Calculations on NiSe (Fm-3m) with GGA-PBEsol yield a density of states within about 0.2 eV of the Fermi energy of 0.721 states/eV per atom and a Fermi-surface average of vF of 7.077 10⁵ m/s.

Calculations on MgSnAs2 (R3m) (+1.5% uniaxial strain along [0001]) with GGA-PBE (remark: doubtful) yield a density of states within about 0.2 eV of the Fermi energy of 0.083 states/eV per atom.

With LDA, we obtain for B2 AuCd a density of states within about 0.2 eV of the Fermi energy of 0.236 states/eV per atom and a Fermi-surface average of vF of 15.94 10⁵ m/s.

Calculations on TiScO₃ (R3̄c, rhombohedral) with GGA-PBE yield a density of states within about 0.2 eV of the Fermi energy of 0.419 states/eV per atom, a spin polarization near EF of 81.94 % and a maximum spin magnetic moment on a single atom of 0.757 Bohr magnetons.

With LDA, we obtain for VNbTaC₂ (R3m, rhombohedral) (+2.25% strain applied along the [0001] axis) a density of states within about 0.2 eV of the Fermi energy of 0.427 states/eV per atom.

Calculations on B1 gallium antimonide with GGA-PBE yield a density of states within about 0.2 eV of the Fermi energy of 0.560 states/eV per atom and a Fermi-surface average of vF of 11.64 10⁵ m/s.

With GGA-PBEsol, we obtain for ZnCd₃Te₄ (Cmmm, orthorhombic) a density of states within about 0.2 eV of the Fermi energy of 0.327 states/eV per atom.

Calculations on CuPt-ordered GaInSb₂ with LDA (VWN) yield a density of states within about 0.2 eV of the Fermi energy of 0.033 states/eV per atom.

Measurements on FePd3 (Pm-3m) find an ordered moment of 2.73 μB (Cu3Au type, for Fe, 300 K, neutron diffraction and magnetization). With WC, we obtain for L12 FePd₃ a density of states within about 0.2 eV of the Fermi energy of 0.796 states/eV per atom, a Fermi-surface average of vF of 2.919 10⁵ m/s, a spin polarization near EF of -46.03 % and a maximum spin magnetic moment on a single atom of 3.332 Bohr magnetons.

Calculations on V₆PN₂ (P3̄1m, trigonal) (+4.5% [112̄0]/[11̄00] shear strain) with GGA-PBE yield a density of states within about 0.2 eV of the Fermi energy of 0.735 states/eV per atom.

Calculations on AlAg (R3̄m, rhombohedral) with RPBE yield a density of states within about 0.2 eV of the Fermi energy of 0.349 states/eV per atom and a Fermi-surface average of vF of 10.27 10⁵ m/s.

With GGA-PBEsol, we obtain for V₄ZrHfCo₄ (Cmmm, orthorhombic) a density of states within about 0.2 eV of the Fermi energy of 0.810 states/eV per atom.

Calculations on AgCuAl4 (P4/mmm) with r²SCAN yield a density of states within about 0.2 eV of the Fermi energy of 0.268 states/eV per atom.

Calculations on MoAsBr (P6̄m2, hexagonal) with LDA yield a density of states within about 0.2 eV of the Fermi energy of 0.954 states/eV per atom.

With GGA-PBE, we obtain for dititanium nitride (R3̄m, rhombohedral) a density of states within about 0.2 eV of the Fermi energy of 0.832 states/eV per atom, a Fermi-surface average of vF of 2.932 10⁵ m/s, a Drude ħω_p (rms average over x, y and z) of 4.323 eV, a basal-plane Drude plasma energy ħω_p of 4.127 eV, a c-axis Drude plasma frequency of 4.690 eV and a directionally averaged resistivity–mean free path product of 8.845 10⁻¹⁶ Ω m².

Calculations on GeSi₃C₄ (Cm, monoclinic) ((001) in-plane biaxial strain of -2%) with GGA-PBEsol yield a density of states within about 0.2 eV of the Fermi energy of 0.172 states/eV per atom.